DFT results

## baddeleyite-type HfO2, Mn substituting for Hf (Mn_Hf), charge -1, spin 2, about C1 symmetry, nucleus: O with 1 Mn at 1.88 Å and 2 Hf at 2.05 to 2.12 Å, 1.88 Å from the atom with the most spin
DD-PBE0 on HSE06 geometries results
¹⁷O isotropic hyperfine coupling constant: 1.37 MHz
electron–nuclear dipolar coupling constant T for ¹⁷O (A∥ = A_iso + 2T): 2.28 MHz
e²qQ/h for ¹⁷O: -3.44 MHz
atomic spin population (Voronoi partitioning): 0.009 electrons

## α-quartz O2Si (space group P3_221), Au substituting for Si (Au_Si), charge -2, spin 1/2, about C1 symmetry, nucleus: O with 1 Si at 1.57 Å and 1 Au at 1.97 Å, 1.97 Å from the atom with the most spin, the higher in isotropic coupling's size of 2 such
HSE06 results
¹⁷O isotropic hyperfine coupling constant: -15.2 MHz
electron–nuclear dipolar coupling constant T for ¹⁷O (A∥ = A_iso + 2T): -9.12 MHz
e²qQ/h for ¹⁷O: -4.83 MHz
quadrupole asymmetry parameter: 0.78
atomic spin population (Voronoi partitioning): 0.056 electrons
net s-electron spin within the atom's projector augmented-wave sphere: 0.002 electrons